First-principles data

Ni₂HfGe [Cmcm, no. 63] by r²SCAN -> magnetization M 0.00 μ_B/atom
Ni₁₃Ga₉ [C2/m, no. 12], (001) face, treated as non-magnetic by r²SCAN -> specific surface energy 1.80 J m⁻²
Ag2HgGeSe2S2 [C2], V on Ge's site by the study of a defect (r²SCAN+rVV10, along one configuration coordinate) -> FWHM of the defect emission band at 300 K 0.29 eV, Huang-Rhys factor of the defect 8.6
Ga₄SnSb₂Te [I-42m, no. 121] by HSE06+D3 -> E_f -0.17 eV per atom